Calculated properties

| Compound | Space group | Method | Result |
|---|---|---|---|
| Ba4PI2Br | P2/m | r²SCAN+rVV10 | ρλ product along the least favorable axis 40.1 ×10⁻¹⁶ Ω m² |
| Hf3CBi2 | Immm | r²SCAN+rVV10 | ρλ product along the least favorable axis 52.9 ×10⁻¹⁶ Ω m² |
| Pt2BaSi2 | C2/c | r2SCAN meta-GGA | ρλ product along the least favorable axis 41.1 ×10⁻¹⁶ Ω m² |
| Ba2GeSi3 | Fmmm | r2SCAN meta-GGA | ρλ product along the least favorable axis 52.6 ×10⁻¹⁶ Ω m² |
| SnGaRh2 | P4/mmm | r2SCAN meta-GGA | ρλ product along the least favorable axis 21.9 ×10⁻¹⁶ Ω m² |
| RuTi6Sb2 | P-62m | r2SCAN meta-GGA | ρλ product along the least favorable axis 46.6 ×10⁻¹⁶ Ω m² |
| FeHfGe | I4/mmm | r2SCAN meta-GGA | ρλ product along the least favorable axis 16.0 ×10⁻¹⁶ Ω m²; degree of spin polarization of the current 36 % |
| Pt5Fe4Mo | P4/mmm | r2SCAN meta-GGA | ρλ product along the least favorable axis 43.2 ×10⁻¹⁶ Ω m² |
| AuPd3Ta | C2/m | r2SCAN meta-GGA | ρλ product along the least favorable axis 35.8 ×10⁻¹⁶ Ω m² |
| YMnIr | Imma | r2SCAN meta-GGA | ρλ product along the least favorable axis 16.5 ×10⁻¹⁶ Ω m² |
| Al5PtIrLa | Imm2 | r2SCAN meta-GGA | ρλ product along the least favorable axis 24.5 ×10⁻¹⁶ Ω m² |
| Sr5MgIn4 | P4/mmm | r2SCAN meta-GGA | ρλ product along the least favorable axis 24.6 ×10⁻¹⁶ Ω m² |
| Sn2CrTi6 | P-62m | r2SCAN meta-GGA | ρλ product along the least favorable axis 60.3 ×10⁻¹⁶ Ω m² |
| SrMnAgP | P4/nmm | r2SCAN meta-GGA | ρλ product along the least favorable axis 66.7 ×10⁻¹⁶ Ω m² |
| BiGaIn2 | P4/mmm | r²SCAN+rVV10 | ρλ product along the least favorable axis 9.98 ×10⁻¹⁶ Ω m² |
| Ni9Mg3GeC2 | P-3m1 | r2SCAN meta-GGA | ρλ product along the least favorable axis 31.0 ×10⁻¹⁶ Ω m² |